First-principles data

With DFT (PBEsol), we obtain for Al2LaYO6 (space group R-3) (2 + 2 superlattice) a heat of formation of -3.41 eV atom⁻¹.
With MACE-MPA-0 (machine-learned potential), we obtain for Fe2Co2NiPt (space group P4mm) (1 + 1 superlattice) a Hill shear modulus of 75.03 GPa and an E_Hill of 198.6 GPa.
Calculations on SrGaSi (space group Pmma, orthorhombic) (1/1 superlattice) with r2SCAN+rVV10 (remark: doubtful: it includes the strain energy of another functional's geometry) yield a heat of formation of -0.51 eV atom⁻¹.
With SevenNet-l3i5 (machine-learned potential), we obtain for Fe₂SiP (space group Pmc2₁, orthorhombic) a heat of formation of -0.55 eV atom⁻¹.
Calculations on Y₂TaNbO₈ (space group P2, monoclinic) (1/1 superlattice) with DFT (PBEsol) yield a computed band gap of 3.55 eV.
Calculations on a free-standing 2D crystal of MgI₂ with PBE+D3(BJ) yield a computed direct band gap of 4.080 eV.
Calculations on HfZrTi₂Si₄ (space group Pm, monoclinic) (1/1 superlattice) with DFT (PBEsol) yield a density of electronic states g(E) within roughly 0.4 eV on either side of the Fermi level of 0.362 states/eV per atom.
With HSE06@PBE, we obtain for a free-standing 2D crystal of MoSe₂ an ionization potential (IP) of 5.38 eV.
With rSCAN, we obtain for Zr₂CS MAX phase a density of electronic states g(E) within roughly 0.4 eV on either side of the Fermi level of 0.236 states/eV per atom.
With DFT (PBEsol), we obtain for Ti₂AlN MAX phase a heat of formation of -1.30 eV atom⁻¹.
With DFT-LDA, we obtain for a free-standing 2D crystal of WTe₂ (2L, parallel orientation, Te eclipsing Te) an ionization potential (IP) of 4.94 eV.
With PET-OMAD-S (machine-learned potential), we obtain for CsSnBrCl₂ (space group P4/mmm, tetragonal) a volume per atom of 35.0 A^3/atom.
With DFT (PBEsol), we obtain for Mo₃Ir (space group Pm-3n, cubic) a density of electronic states g(E) within roughly 0.4 eV on either side of the Fermi level of 1.129 states/eV per atom.
With DFT (PBEsol), we obtain for Hf2ZrSnH8 (space group R-3m) (1 + 1 superlattice) a computed band gap of 0.00 eV.
With DFT (PBE), we obtain for a free-standing 2D crystal of PtSSe (double layer, interlayer rotation 180°, Se at the Pt top site) (remark: doubtful) an ionization potential (IP) of 6.01 eV.
Calculations on SrCa (space group Pmmm, orthorhombic) (3/3 superlattice) with revPBE+D3(BJ) yield a volume per atom of 46.2 A^3/atom.
Calculations on Hf2SiGeO8 (space group I-4) with DFT (PBEsol) yield a heat of formation of -3.00 eV atom⁻¹.
Calculations on ZrTaW (space group Imma, orthorhombic) with EAM (force field) yield a volume per atom of 19.6 A^3/atom.
Calculations on a free-standing 2D crystal of CrPI with HSE06 hybrid DFT yield a highest spin moment of any atom of 2.996 Bohr magnetons.
With PET-OMat-S (machine-learned potential), we obtain for FeCoB2 (space group Pmma) (1 + 1 superlattice) a heat of formation of -0.36 eV atom⁻¹.
Calculations on a free-standing 2D crystal of CoO₂ (bilayer, parallel stacking, O over Co) with LDA+U yield a computed band gap of 0.88 eV.
Calculations on RhNiCu (space group Imm2) with DFT (PBEsol) yield a volumetric mass density of 10.45 g/cm^3, an average nearest-neighbor distance of 2.538 Å, a unit cell dimension a of 2.601 Å, a b of 3.558 Å, a lattice parameter c of 7.728 Å and an average distance between Rh and its 12 nearest neighbours of 2.567 Å.
With HSEsol, we obtain for a free-standing 2D crystal of CoBr₂ (double layer, interlayer rotation 180°, Br over a subsurface Br site) a magnetic moment per atom of 1.00 Bohr magnetons per atom.
Calculations on CdHg2Zn3Se3S3 (space group Cm) (2 + 2 superlattice) with r2SCAN meta-GGA yield a heat of formation of -0.61 eV atom⁻¹.